[r2SCAN] antimony-doped germanium (Fd-3m) with a substitutional dopant concentration of 6.8×10²⁰ cm⁻³ (1.56 at.%), periodic dopants in charge state q = 0, undoped lattice parameters from r2SCAN, w/o SOC, CB edge taken as Ec(L) (remark: the same calculation in HSE06 missed its lab check): band-filling shift of the absorption edge for as many electrons in the rigid bands of the dopant-free host = 0.504 eV, optical effective mass of the undoped host in the rigid-band approximation at the same electron concentration = 0.167 mₑ, unscreened ħω_p (undoped host, rigid bands, same electron concentration) = 2.37 eV
[TASK on r2SCAN geometries] GaN (P63mc) with Zn on 2.08% of the Ga sites (9.2×10²⁰ cm⁻³), periodic array of neutral dopants, at the undoped r2SCAN lattice, no spin-orbit coupling (remark: the same calculation in HSE06 missed its lab check): shift of the absorption onset to higher energy on adding as many holes to the rigid bands of the undoped host = 0.235 eV, optical effective mass of the undoped host at the same hole concentration in the rigid-band approximation = 1.41 mₑ, unscreened free-carrier plasma energy from rigid emptying of the undoped host's valence bands to the same hole concentration = 0.946 eV
[TASK on r2SCAN geometries] InP (F-43m) with C on 3.12% of the P sites (6.1×10²⁰ cm⁻³), periodic array of neutral dopants, at the undoped r2SCAN+rVV10 lattice, no spin-orbit coupling (remark: the same calculation in HSE06 missed its lab check): shift of the absorption onset to higher energy on adding as many holes to the rigid bands of the undoped host = 0.329 eV, optical effective mass of the undoped host at the same hole concentration in the rigid-band approximation = 0.497 mₑ, unscreened free-carrier plasma energy from rigid emptying of the undoped host's valence bands to the same hole concentration = 1.30 eV
[LAK on r2SCAN geometries] Be-doped GaAs (F-43m, 3.4×10²⁰ cm⁻³, 1.56% of Ga sites substituted), neutral dopants in a periodic supercell, undoped r2SCAN lattice parameters, without SOC (remark: the same calculation in HSE06 missed its lab check): blue shift of the absorption edge = 0.281 eV, hole optical mass = 0.414 mₑ, Drude plasma frequency = 1.07 eV
[LAK on r2SCAN geometries] C2/m β-Ga2O3 with 8.33% Ge-for-Ga substitution (3.2×10²¹ dopants per cm³), neutral dopants periodically arranged on Cs sites with 4-fold oxygen coordination, undoped lattice constants from r2SCAN, SOC omitted (remark: the same calculation in HSE06 missed its lab check; another form is close in energy, and other methods may prefer it): band-filling shift of the absorption edge for as many electrons in the rigid bands of the dopant-free host = 1.893 eV, optical effective mass of the undoped host in the rigid-band approximation at the same electron concentration = 0.587 mₑ, unscreened ħω_p (undoped host, rigid bands, same electron concentration) = 2.73 eV
[r2SCAN] Sn-doped InP (F-43m, 6.1×10²⁰ cm⁻³, 3.12% of In sites substituted), neutral dopant repeated periodically, cell clamped at the dopant-free r2SCAN+rVV10 lattice, SO coupling ignored (remark: the same calculation in HSE06 missed its lab check): band-filling shift of the absorption edge for as many electrons in the rigid bands of the dopant-free host = 0.995 eV, optical effective mass of the undoped host in the rigid-band approximation at the same electron concentration = 0.271 mₑ, unscreened ħω_p (undoped host, rigid bands, same electron concentration) = 1.77 eV
[HSE06 on r2SCAN geometries] InGaZnO4 (R3m) with Si on 11.1% of the Zn sites (1.4×10²¹ cm⁻³), crystal with Ga and Zn in separate layers, periodic array of neutral dopants, at the undoped r2SCAN lattice, no spin-orbit coupling (remark: this method missed its lab check): band-filling shift of the absorption edge for as many electrons in the rigid bands of the dopant-free host = 1.902 eV, optical effective mass of the undoped host in the rigid-band approximation at the same electron concentration = 0.619 mₑ, unscreened ħω_p (undoped host, rigid bands, same electron concentration) = 2.46 eV
[TASK on r2SCAN+rVV10 geometries] niobium-doped 2H-MoTe2 (P63/mmc) at a doping level of 4.1×10²⁰ atoms/cm³ (3.12% Mo-site substitution), ordered uncharged dopants in a bulk layered crystal, r2SCAN+rVV10-optimized lattice of the undoped material, spin-orbit effects ignored (remark: the same calculation in HSE06 missed its lab check; the sampled k-points may miss some valleys): blue shift of the absorption edge of the undoped host at the same hole concentration in jellium = 0.087 eV, hole effective mass from the plasma frequency (undoped host in jellium, same p) = 1.11 mₑ, unscreened free-carrier plasma energy of the dopant-free host under p-type jellium doping to the same carrier concentration = 0.711 eV